TASK on r²SCAN geometries run on 1.56 at.% Mn-substituted Si (Fd-3m, impurity density 7.7×10²⁰ cm⁻³), periodic dopant array, charge state q = 0, cell fixed to the undoped r2SCAN lattice, local symmetry -43m, no SOC (remark: not checked against measurements; its carriers are neither clearly free nor bound; the valence band edge is ill-defined) finished: theoretical band center of the lowest spin-majority impurity band in the band gap, measured from the valence band maximum = 0.08 eV, theoretical minimum energy of the lowest spin-majority impurity band in the band gap, measured from the valence band maximum = -0.17 eV, theoretical top of the lowest majority-spin impurity band in the gap above the valence band edge = 0.69 eV, degree of filling of the lowest majority-spin impurity band in the forbidden gap = 89 %, Mn site-projected fraction of the lowest majority-channel impurity band in the gap = 29 %, Mn-neighbor weight of the lowest impurity band in the majority-spin gap = 29 %